DFT results

At the RPBE ΔSCF on r2SCAN+rVV10 geometries level, a C atom (in C2H6Ga; bonded to 3 H and Ga) of the adsorbed product of the step GaMe3 → GaMe2* + Me* on clean Ta(110) (adsorbed at an areal density of 0.81/nm²) (remark: its lab check passed, but had no case like this; the product may have lower forms) shows a C 1s BE (vs. EF, one-point calibration to experiment) of 283.65 eV. According to PBEsol ΔSCF on r2SCAN+rVV10 geometries, a C atom (bonded to 3 H and N; one of 4 alike) of intact adsorbed W(NtBu)2(NMe2)2 on bare β-Si3N4(0001) (coverage 0.67 per nm²) (remark: its lab check passed, but had no case like this; the surface is metastable, as it has a lower form; partly dissociated, with a bond stretched by over 18%) has a binding energy Eb of the carbon 1s level with respect to the vacuum level of the surface without adsorbates (calibrated to one measured line) of 290.99 eV. At the RPBE ΔSCF on r2SCAN+rVV10 geometries level, a C atom (in C5MoO5; bonded to O, and to 3 Pd of the surface) of reacted Mo(CO)6 (split into C5MoO5 (on Pd) and CO (on Pd)) on clean Pd(111) (adsorbed at an areal density of 0.95/nm²) (remark: its lab check passed, but had no case like this; other products may be lower) shows a C 1s BE (vs. EF, one-point calibration to experiment) of 285.56 eV. At the r2SCAN ΔSCF on r2SCAN+rVV10 geometries level, a C atom (bonded to H, 2 C and Hf; one of 7 alike) of intact adsorbed Hf(MeCp)2Me(OMe) on bare Mo(110) (coverage 0.65 per nm²) (remark: its lab check passed, but had no case like this; partly dissociated, with a bond stretched by over 18%; at best metastable, as a reacted form is lower) shows a C 1s BE (vs. EF, one-point calibration to experiment) of 284.77 eV. At the r2SCAN ΔSCF on r2SCAN+rVV10 geometries level, a C atom (in C5H5Co; bonded to H, 2 C and Co; one of 5 alike) of the adsorbed product of the step Co(C5H5)(CO)* → Co(C5H5)* + CO* (earlier: CoCp(CO)2 dissociates at its bond to CO) on clean Co(0001) (adsorbed at an areal density of 1.19/nm²) (remark: its lab check passed, but had no case like this; the product may have lower forms) shows a C 1s BE (vs. EF, one-point calibration to experiment) of 283.88 eV. At the r2SCAN ΔSCF on r2SCAN+rVV10 geometries level, a C atom (bonded to 2 H and 2 C; one of 2 alike) of intact adsorbed BuPO3H2 on surface-hydroxylated m-ZrO2(-111) (4.5 OH_br/nm²) (adsorbed at an areal density of 0.75/nm²) (remark: its lab check passed, but had no case like this; at best metastable, as a reacted form is lower) shows a binding energy Eb of the carbon 1s level with respect to the vacuum level of the surface without adsorbates (calibrated to one measured line) of 290.11 eV. According to r2SCAN ΔSCF on r2SCAN+rVV10 geometries, a C atom (in C8H13Pt; bonded to 3 C and Pt) of the adsorbed product of the step Pt(MeCp)Me3 → Pt(MeCp)Me2* + Me* on clean Cu(111) (adsorbed at an areal density of 1.14/nm²) (remark: its lab check passed, but had no case like this; the product may have lower forms) has a C 1s BE (vs. EF, one-point calibration to experiment) of 284.98 eV. According to HSE06 ΔSCF on r2SCAN+rVV10 geometries, a C atom (bonded to 2 C and N) of intact adsorbed aniline on bare β-Ga2O3(010) (coverage 0.73 per nm²) (remark: its lab check passed, but had no case like this; the surface is metastable, as it has a lower form) has a binding energy Eb of the carbon 1s level with respect to the vacuum level of the surface without adsorbates (calibrated to one measured line) of 292.26 eV. According to PBEsol ΔSCF on r2SCAN+rVV10 geometries, a C atom (bonded to H, 2 C and Ru; C-C 1.42 to 1.43 Å, C-Ru 2.30 Å; one of 5 alike) of intact adsorbed RuCp2 on bare RuAl (110) substrate (adsorbed at an areal density of 1.00/nm²) (remark: its lab check passed, but had no case like this; partly dissociated, with a bond stretched by over 18%; at best metastable, as a reacted form is lower) has a C 1s BE (vs. EF, one-point calibration to experiment) of 284.69 eV. At the RPBE ΔSCF on r2SCAN+rVV10 geometries level, a C atom (bonded to 3 H and N; one of 4 alike) of intact adsorbed SiMe2(NMe2)2 on bare Al(111) (coverage 0.91 per nm²) (remark: its lab check passed, but had no case like this; the hole is probably overscreened in this small cell) shows a C 1s BE (vs. EF, one-point calibration to experiment) of 286.35 eV. According to HSE06 ΔSCF on r2SCAN+rVV10 geometries, a C atom (bonded to H and 2 C, and to Si of the surface; one of 2 alike) of intact adsorbed phenol on clean Si(100)-p(2×2) with buckled dimers (adsorbed at an areal density of 0.85/nm²) has a binding energy Eb of the carbon 1s level with respect to the vacuum level of the surface without adsorbates (calibrated to one measured line) of 289.39 eV. At the PBEsol ΔSCF on r2SCAN+rVV10 geometries level, a C atom (bonded to 3 H and Al, and to Hf of the surface) of intact adsorbed AlMe2(OiPr) on clean m-HfO2(-111) (adsorbed at an areal density of 0.76/nm²) (remark: its lab check passed, but had no case like this) shows a binding energy Eb of the carbon 1s level with respect to the vacuum level of the surface without adsorbates (calibrated to one measured line) of 288.83 eV. According to r2SCAN ΔSCF on r2SCAN+rVV10 geometries, a C atom (in C8H13Pt; bonded to H and 2 C; one of 2 alike) of reacted Pt(MeCp)Me3 (split into C8H13Pt (on Ga and N) and CH3 (on Ga)) on bare GaN (10-10) substrate (adsorbed at an areal density of 1.01/nm²) (remark: its lab check passed, but had no case like this; other products may be lower) has a binding energy Eb of the carbon 1s level with respect to the vacuum level of the surface without adsorbates (calibrated to one measured line) of 289.76 eV. According to HSE06 ΔSCF on r2SCAN+rVV10 geometries, a C atom (in a molecule with no bond to the surface; bonded to 3 H and N; one of 6 alike) of intact adsorbed HfCp(NMe2)3 on α-cristobalite SiO2(101) slab terminated by 2.4 Me3SiO and 2.4 OH groups per nm² of surface (adsorbed at an areal density of 0.61/nm²) (remark: its lab check passed, but had no case like this; one of several forms of this termination) has a binding energy Eb of the carbon 1s level with respect to the vacuum level of the surface without adsorbates (calibrated to one measured line) of 290.03 eV. At the r2SCAN ΔSCF on r2SCAN+rVV10 geometries level, a C atom (bonded to 3 H and N; one of 4 alike) of intact adsorbed Zr(NEtMe)4 on clean Ru(0001) (adsorbed at an areal density of 0.63/nm²) (remark: its lab check passed, but had no case like this) shows a C 1s BE (vs. EF, one-point calibration to experiment) of 285.38 eV. At the HSE06 ΔSCF on r2SCAN+rVV10 geometries level, a C atom (in C2H5; bonded to 2 H and C, and to Al of the surface) of reacted GaEt3 (split into C4H10Ga (on Al and N) and C2H5 (on Al)) on bare AlN (10-10) substrate (adsorbed at an areal density of 1.08/nm²) (remark: its lab check passed, but had no case like this; other products may be lower) shows a binding energy Eb of the carbon 1s level with respect to the vacuum level of the surface without adsorbates (calibrated to one measured line) of 287.71 eV. According to PBEsol ΔSCF on r2SCAN+rVV10 geometries, a C atom (in C2H5Zn; bonded to 2 H, C and Zn) of reacted ZnEt2 (split into C2H5Zn (on O) and C2H5 (on Zn)) on ZnO(0001) (wurtzite, hydroxylated, 5.6 bridging OH/nm²) (adsorbed at an areal density of 0.92/nm²) (remark: its lab check passed, but had no case like this; the slab has an unscreened polarization field; the slab's own field lowers the top's lines by roughly 0.2 eV against the substrate's; other products may be lower) has a binding energy Eb of the carbon 1s level with respect to the vacuum level of the surface without adsorbates (calibrated to one measured line) of 287.14 eV. At the HSE06 ΔSCF on r2SCAN+rVV10 geometries level, a C atom (bonded to 3 H and N; one of 2 alike) of intact adsorbed 1,3-dimethylimidazol-2-ylidene on hydroxylated anatase TiO2(001) at a terminal OH coverage of 4.7 nm⁻² (adsorbed at an areal density of 0.78/nm²) (remark: the real surface's full reconstruction is left out; at best metastable, as a reacted form is lower) shows a binding energy Eb of the carbon 1s level with respect to the vacuum level of the surface without adsorbates (calibrated to one measured line) of 291.46 eV. According to r2SCAN ΔSCF on r2SCAN+rVV10 geometries, a C atom (in C2H6Al; bonded to 3 H and Al; one of 2 alike) of the adsorbed product of the step AlMe3 → AlMe2* + Me* on clean Ag(111) (adsorbed at an areal density of 0.87/nm²) (remark: its lab check passed, but had no case like this; the product may have lower forms) has a C 1s BE (vs. EF, one-point calibration to experiment) of 283.23 eV. At the PBEsol ΔSCF on r2SCAN+rVV10 geometries level, a C atom (bonded to H, 2 C and Co, and to Si of the surface) of intact adsorbed CoCp(CO)2 on bare (010) surface of NiSi (space group Pnma, b < a and b < c) (adsorbed at an areal density of 0.89/nm²) (remark: its lab check passed, but had no case like this; the thin slab distorts; the surface is metastable, as it has a lower form; partly dissociated, with a bond stretched by over 18%) shows a C 1s BE (vs. EF, one-point calibration to experiment) of 284.11 eV. At the r2SCAN ΔSCF on r2SCAN+rVV10 geometries level, a C atom (bonded to 3 C and Ru) of intact adsorbed Ru(EtCp)2 on clean Rh(111) (adsorbed at an areal density of 1.01/nm²) (remark: its lab check passed, but had no case like this; partly dissociated, with a bond stretched by over 18%; a charge-transfer final state, so the main line may lie higher) shows a C 1s BE (vs. EF, one-point calibration to experiment) of 284.70 eV. At the HSE06 ΔSCF on r2SCAN+rVV10 geometries level, a C atom (in C2H5; bonded to 2 H and C, and to Ga of the surface) of reacted GaEt3 (split into C4H10Ga (on As) and C2H5 (on Ga)) on bare GaAs (110) substrate (adsorbed at an areal density of 0.74/nm²) (remark: its lab check passed, but had no case like this; other products may be lower) shows a binding energy Eb of the carbon 1s level with respect to the vacuum level of the surface without adsorbates (calibrated to one measured line) of 288.09 eV. According to PBEsol ΔSCF on r2SCAN+rVV10 geometries, a C atom (in a molecule with no bond to the surface; bonded to 3 H and Si; one of 3 alike) of intact adsorbed trimethyl(pyrrolidino)silane on hydroxylated α-Al2O3 (0001) facet with bridge-bonded OH at a surface concentration of 15.3/nm² (adsorbed at an areal density of 0.73/nm²) (remark: its lab check passed, but had no case like this) has a binding energy Eb of the carbon 1s level with respect to the vacuum level of the surface without adsorbates (calibrated to one measured line) of 288.80 eV. According to HSE06 ΔSCF on r2SCAN+rVV10 geometries, a C atom (in CH3In; bonded to 3 H and In) of reacted InMe3 (split into CH3In (on Ge and Si), CH3 (on Ge) and CH3 (on Si)) on bare Si0.5Ge0.5(100), with buckled dimers (p(2×2)) (coverage 0.82 per nm²) (remark: its lab check passed, but had no case like this; one random arrangement of the alloy; other products may be lower) has a binding energy Eb of the carbon 1s level with respect to the vacuum level of the surface without adsorbates (calibrated to one measured line) of 288.50 eV. According to HSE06 ΔSCF on r2SCAN+rVV10 geometries, a C atom (bonded to H, N and C; C-N 1.34 Å, C-C 1.41 Å) of intact adsorbed pyrrole on clean Ge(100)-p(2×2) with buckled dimers (adsorbed at an areal density of 0.78/nm²) (remark: less sure, as electrons probably drifted into a level that the hole pulls down) has a binding energy Eb of the carbon 1s level with respect to the vacuum level of the surface without adsorbates (calibrated to one measured line) of 290.44 eV. At the r2SCAN ΔSCF on r2SCAN+rVV10 geometries level, a C atom (bonded to 3 H and N; one of 8 alike) of intact adsorbed Hf(NMe2)4 on clean Pt(111) (adsorbed at an areal density of 0.94/nm²) (remark: its lab check passed, but had no case like this) shows a C 1s BE (vs. EF, one-point calibration to experiment) of 284.58 eV. According to PBEsol ΔSCF on r2SCAN+rVV10 geometries, a C atom (in C8H21N2Si; bonded to 3 H and C, and to W of the surface) of reacted SiH2(NEt2)2 (split into C8H21N2Si (on W) and H (on W)) on clean W(110) (adsorbed at an areal density of 0.67/nm²) (remark: its lab check passed, but had no case like this; other products may be lower) has a C 1s BE (vs. EF, one-point calibration to experiment) of 285.11 eV. According to r2SCAN ΔSCF on r2SCAN+rVV10 geometries, a C atom (in C12H29N3Ta; bonded to 3 H and C; one of 7 alike) of the adsorbed product of the step O-H* + Ta(NtBu)(NEt2)3 → O-Ta(NtBu)(NEt2)2* + HNEt2 on a-Ta2O5 with OH coverage of 4.7 nm⁻² (adsorbed at an areal density of 0.79/nm²) (remark: its lab check passed, but had no case like this; one small patch, and a learned potential made the glass; the surface is metastable, as it has a lower form; the product may have lower forms) has a binding energy Eb of the carbon 1s level with respect to the vacuum level of the surface without adsorbates (calibrated to one measured line) of 288.77 eV. According to PBEsol ΔSCF on r2SCAN+rVV10 geometries, a C atom (in CH3O; bonded to 3 H and O) of reacted SiMe3(OMe) (split into C3H9Si (on N) and CH3O (on Ta)) on bare, distorted (100) surface of cubic TaN (adsorbed at an areal density of 0.65/nm²) (remark: its lab check passed, but had no case like this; the thin slab distorts; the surface is metastable, as it has a lower form; the slab is probably too thin, so it may be 0.4 eV off; other products may be lower) has a C 1s BE (vs. EF, one-point calibration to experiment) of 286.55 eV. At the r2SCAN ΔSCF on r2SCAN+rVV10 geometries level, a C atom (in C11H24HfN3, which has no bond to the surface; bonded to 3 H and N; one of 6 alike) of reacted HfCp(NMe2)3 (turned into C11H24HfN3 (with H from the slab, with no bond to the surface)) on O/TiN(111) (1 ML in bulk-continuation N sites, 1/3 of the O present as OH) (adsorbed at an areal density of 0.62/nm²) (remark: its lab check passed, but had no case like this; an idealized termination; other products may be lower; the hole is probably overscreened in this small cell; a charge-transfer final state, so the main line may lie higher) shows a C 1s BE (vs. EF, one-point calibration to experiment) of 287.33 eV. At the HSE06 ΔSCF on r2SCAN+rVV10 geometries level, a C atom (in C5H7O2; bonded to O and 2 C; one of 2 alike) of reacted acetylacetone (enol) (split into C5H7O2 (on Y) and H (on O)) on hydroxyl-terminated bixbyite Y2O3(111) with 3.1 bridging OH groups per square nanometer (adsorbed at an areal density of 0.52/nm²) (remark: its lab check passed, but had no case like this; other products may be lower; less sure, as electrons probably drifted into a level that the hole pulls down) shows a binding energy Eb of the carbon 1s level with respect to the vacuum level of the surface without adsorbates (calibrated to one measured line) of 291.44 eV.